Simulation summary

Mo(110)-(2×1) with 0.5 ML of O in threefold hollow sites, surface Mo atom (bonded to 2 O and 10 Mo, and to O of the adsorbate; 1.1 Å below the adsorbate-free surface's top heavy atom) beside intact adsorbed benzaldehyde, adsorbed at a surface density of 0.89 × 10¹⁴ per cm² / r²SCAN ΔSCF on r²SCAN+rVV10 geometries (remark: its lab check passed, but had no case like this) / Mo 3d5/2 XPS peak position on a Fermi-referenced binding-energy scale calibrated with one measured line 228.39 eV / Mo 3d5/2 CLS relative to the substrate component 0.50 eV / initial-state term of ΔEB(Mo 3d5/2) relative to the substrate line 0.58 eV / final-state component of the Mo 3d5/2 CLS (referenced to the substrate line) -0.08 eV